DFT results

Compound; Space group; Functional; Volume [Å³/atom]
Zn2AuGaO4; P3m1, no. 156; r2SCAN; 12.3